{"compound": "BeSnP₂", "space_group": "No. 122", "method": "r2SCAN", "crystal density [g/cm³]": 3.96, "energy above the lowest-energy combination of other phases [meV/atom]": 5, "cohesive energy per atom [eV/atom]": 3.75}
{"compound": "Ca₃ZnO", "space_group": "No. 221", "method": "r2SCAN+rVV10", "crystal density [g/cm³]": 3.06, "energy above the lowest-energy combination of other phases [meV/atom]": 53, "cohesive energy per atom [eV/atom]": 3.59, "Fermi-level density of states [per eV per atom]": 0.52}
{"compound": "LiNiSbO₄", "space_group": "No. 74", "method": "r2SCAN+U", "crystal density [g/cm³]": 5.33, "energy above the lowest-energy combination of other phases [meV/atom]": 6}
{"compound": "HfS₂", "space_group": "No. 164", "method": "r2SCAN", "crystal density [g/cm³]": 5.70, "energy above the lowest-energy combination of other phases [meV/atom]": -96, "cohesive energy per atom [eV/atom]": 5.89, "lab value": "density = 6.03 g/cm³ (hexagonal, theoretical density)"}
{"compound": "SrLaNiRuO₆", "space_group": "No. 7", "method": "r2SCAN", "crystal density [g/cm³]": 6.62, "energy above the lowest-energy combination of other phases [meV/atom]": -26, "cohesive energy per atom [eV/atom]": 5.69}
{"compound": "Pr4InGe3", "space_group": "Pmm2", "method": "r2SCAN", "crystal density [g/cm³]": 6.84, "energy above the lowest-energy combination of other phases [meV/atom]": 30, "Fermi-level density of states [per eV per atom]": 0.55}
{"compound": "RbScS₂", "space_group": "No. 194", "method": "r2SCAN", "crystal density [g/cm³]": 3.32, "energy above the lowest-energy combination of other phases [meV/atom]": -44, "cohesive energy per atom [eV/atom]": 4.67}
{"compound": "TiAl₂", "space_group": "No. 141", "method": "r2SCAN", "crystal density [g/cm³]": 3.59, "energy above the lowest-energy combination of other phases [meV/atom]": -20, "cohesive energy per atom [eV/atom]": 4.43, "Fermi-level density of states [per eV per atom]": 0.33, "lab value": "density = 3.512 g/cm³ (X-ray density)"}
{"compound": "K₃Pt₄Pb₄", "space_group": "No. 217", "method": "r2SCAN", "crystal density [g/cm³]": 9.53, "energy above the lowest-energy combination of other phases [meV/atom]": 39, "cohesive energy per atom [eV/atom]": 3.64, "Fermi-level density of states [per eV per atom]": 0.30}
{"compound": "BiSbTe₃", "space_group": "No. 160", "method": "r2SCAN+rVV10", "crystal density [g/cm³]": 6.98, "energy above the lowest-energy combination of other phases [meV/atom]": 2, "cohesive energy per atom [eV/atom]": 2.77}
{"compound": "Y₂PtGe", "space_group": "No. 11", "method": "r2SCAN", "crystal density [g/cm³]": 8.09, "energy above the lowest-energy combination of other phases [meV/atom]": -13, "cohesive energy per atom [eV/atom]": 5.64, "Fermi-level density of states [per eV per atom]": 0.18}
{"compound": "Ba₂Hg₃Sn", "space_group": "No. 8", "method": "r2SCAN+rVV10", "crystal density [g/cm³]": 8.90, "energy above the lowest-energy combination of other phases [meV/atom]": -10, "cohesive energy per atom [eV/atom]": 2.36, "Fermi-level density of states [per eV per atom]": 0.44}
{"compound": "Pt2AgGa", "space_group": "P4/mmm", "method": "r2SCAN", "crystal density [g/cm³]": 15.35, "energy above the lowest-energy combination of other phases [meV/atom]": 85, "cohesive energy per atom [eV/atom]": 4.62, "Fermi-level density of states [per eV per atom]": 0.17}
{"compound": "Hf₃Zr₅N₈", "space_group": "No. 187", "method": "r2SCAN", "crystal density [g/cm³]": 9.63, "energy above the lowest-energy combination of other phases [meV/atom]": 46, "cohesive energy per atom [eV/atom]": 7.28, "Fermi-level density of states [per eV per atom]": 0.14}
{"compound": "YZr3Al8", "space_group": "P3m1", "method": "r2SCAN", "crystal density [g/cm³]": 4.40, "energy above the lowest-energy combination of other phases [meV/atom]": 24, "cohesive energy per atom [eV/atom]": 4.74, "Fermi-level density of states [per eV per atom]": 0.40}
{"compound": "ReAlGe", "space_group": "No. 107", "method": "r2SCAN+rVV10", "crystal density [g/cm³]": 11.20, "energy above the lowest-energy combination of other phases [meV/atom]": -42, "cohesive energy per atom [eV/atom]": 5.54}
{"compound": "T2-MgAl₂C₂", "space_group": "No. 164", "method": "r2SCAN+rVV10", "crystal density [g/cm³]": 3.01, "energy above the lowest-energy combination of other phases [meV/atom]": -43, "cohesive energy per atom [eV/atom]": 5.15}
{"compound": "AcAl₃", "space_group": "No. 194", "method": "r2SCAN", "crystal density [g/cm³]": 5.23, "energy above the lowest-energy combination of other phases [meV/atom]": -16, "cohesive energy per atom [eV/atom]": 3.98, "Fermi-level density of states [per eV per atom]": 0.36}
{"compound": "CaCoRhSi2", "space_group": "I-4m2", "method": "r2SCAN", "crystal density [g/cm³]": 5.45, "energy above the lowest-energy combination of other phases [meV/atom]": 21, "cohesive energy per atom [eV/atom]": 5.08, "Fermi-level density of states [per eV per atom]": 0.31}
{"compound": "Sr₃Ga₃N₅", "space_group": "No. 2", "method": "r2SCAN", "crystal density [g/cm³]": 5.33, "energy above the lowest-energy combination of other phases [meV/atom]": -2, "cohesive energy per atom [eV/atom]": 4.19, "lab value": "density = 5.322 g/cm³ (triclinic, calculated from X-ray cell)"}
{"compound": "Cu₂Se₃", "space_group": "No. 43", "method": "HSE06+D3", "crystal density [g/cm³]": 6.24, "energy above the lowest-energy combination of other phases [meV/atom]": 140}
{"compound": "Cs₂Mg₃Te₄", "space_group": "No. 72", "method": "r2SCAN", "crystal density [g/cm³]": 4.07, "energy above the lowest-energy combination of other phases [meV/atom]": -47, "cohesive energy per atom [eV/atom]": 2.97}
{"compound": "CsAgCu₂Cl₄", "space_group": "No. 23", "method": "r2SCAN+rVV10", "crystal density [g/cm³]": 3.85, "energy above the lowest-energy combination of other phases [meV/atom]": 60, "cohesive energy per atom [eV/atom]": 3.22}
{"compound": "K₂Zn₆O₇", "space_group": "No. 58", "system": "NM calculation", "method": "r2SCAN", "crystal density [g/cm³]": 4.94, "cohesive energy per atom [eV/atom]": 3.61}
{"compound": "TiMo3Mn2B4", "space_group": "Amm2", "method": "r2SCAN", "crystal density [g/cm³]": 7.62, "energy above the lowest-energy combination of other phases [meV/atom]": 24, "cohesive energy per atom [eV/atom]": 5.85, "Fermi-level density of states [per eV per atom]": 0.40}
{"compound": "TmZr5", "space_group": "P-62m", "method": "r2SCAN", "crystal density [g/cm³]": 7.12, "energy above the lowest-energy combination of other phases [meV/atom]": 16, "Fermi-level density of states [per eV per atom]": 0.64}
{"compound": "La4Zn2O", "space_group": "Fd-3m", "method": "r2SCAN", "crystal density [g/cm³]": 6.60, "energy above the lowest-energy combination of other phases [meV/atom]": 33, "cohesive energy per atom [eV/atom]": 4.12, "Fermi-level density of states [per eV per atom]": 0.46}
{"compound": "NiV₂Se₄", "space_group": "No. 12", "method": "r2SCAN+rVV10", "crystal density [g/cm³]": 6.13, "energy above the lowest-energy combination of other phases [meV/atom]": 14, "cohesive energy per atom [eV/atom]": 4.47, "Fermi-level density of states [per eV per atom]": 0.11}
{"compound": "Ni3GeH", "space_group": "Pm-3m", "method": "r2SCAN+rVV10", "crystal density [g/cm³]": 9.01, "energy above the lowest-energy combination of other phases [meV/atom]": 21, "cohesive energy per atom [eV/atom]": 4.43, "Fermi-level density of states [per eV per atom]": 0.72}
{"compound": "GaTa₃O₉", "space_group": "No. 26", "method": "r2SCAN", "crystal density [g/cm³]": 8.00, "energy above the lowest-energy combination of other phases [meV/atom]": 99, "cohesive energy per atom [eV/atom]": 6.83}
{"compound": "Ca3Pt4Cd8", "space_group": "Fm-3m", "method": "r2SCAN", "crystal density [g/cm³]": 9.63, "energy above the lowest-energy combination of other phases [meV/atom]": 8, "cohesive energy per atom [eV/atom]": 3.07, "Fermi-level density of states [per eV per atom]": 0.45}
{"compound": "Nb₄CrSi₃", "space_group": "No. 140", "method": "r2SCAN", "crystal density [g/cm³]": 6.89, "energy above the lowest-energy combination of other phases [meV/atom]": 2, "cohesive energy per atom [eV/atom]": 6.04, "Fermi-level density of states [per eV per atom]": 0.40}